DFT-PBEsol run on rutile GeO2, +1.5% shear strain between [001] and [100] finished: wavenumber of the lowest-lying optical phonon at the Brillouin zone centre (negative if imaginary) = 147.5 1/cm
DFT-HSE06 run on scheelite-type YVO4 finished: computed E_gap = 4.34 eV [experiment: YVO4 (I41/amd): band gap = 3.7 eV (phosphor host, Eu activated)]
r²SCAN+SOC run on Ge1 Lu2 S2 Si1 (P-4m2) finished: average volume per atom = 19.2 Å3/atom
DFT-PBEsol run on Ag1 I6 In1 Na1 Y1 (R3), -1% biaxial strain in the (0001) plane finished: computed E_g (direct) = 2.232 eV
HSE06+BSE run on Mg3 O4 Zn1 (P-43m), at 4 GPa finished: n at 589 nm including e–h interaction = 1.876
DFT (LDA) run on Al4 Cl4 S3 Se1 (P3m1) finished: average volume per atom = 22.6 Å3/atom
DFT-HSE06 run on La4P3Se (I4/mmm) finished: computed E_gap = 0.00 eV
DFT-PBEsol run on O2 Sb2 Te1 (I4/mmm) finished: wavenumber of the lowest-lying optical phonon at the Brillouin zone centre (negative if imaginary) = -55.22 1/cm
HISS run on In3 La1 Pt1 (I4mm), -2% biaxial strain in the (001) plane finished: computed E_gap = 0.00 eV
PET-MAD-S 1.6 (machine-learned potential) run on As2 B4 P1 Sb1 (Pmm2) finished: average volume per atom = 14.2 Å3/atom
rVV10 run on Nb1 Pt1 S2 Se2 (P-3m1) finished: wavenumber of the lowest-lying optical phonon at the Brillouin zone centre (negative if imaginary) = 28.35 1/cm
PET-OMat-S+D3(BJ) (machine-learned potential) run on As1 H1 (Ama2) (remark: doubtful: it relaxed to a cell whose proportions differ from the given one's by over 8%) finished: average volume per atom = 15.6 Å3/atom